Simulation summary

Q: What does r2SCAN+rVV10 give for tetragonal KAg₂SbS₄ (I4̄2m)?
A: The maximum IR mode intensity is 462 km/mol per formula unit, the summed intensity of all IR-active modes per unit volume is 7.84 km/mol per Å³, the relative contribution of the strongest band to the total infrared intensity is 30 % and the maximum zone-center phonon frequency without the nonanalytic correction is 379 cm⁻¹.

Task: estimate the r2SCAN+rVV10 result for tetragonal Ag₂MgGeO₄ (I4̄).
Answer: maximum IR mode intensity 1149 km/mol per formula unit, summed intensity of all IR-active modes per unit volume 35.69 km/mol per Å³, relative contribution of the strongest band to the total infrared intensity 30 % and maximum zone-center phonon frequency without the nonanalytic correction 776 cm⁻¹